{"compound": "Ni₃Cu₃Sn₂", "space_group": "Pm, monoclinic", "method": "GGA-PBEsol", "minimum first-shell distance around Ni [angstrom]": 2.534, "longest Ni–X distance (X = first-shell neighbor) [angstrom]": 2.827}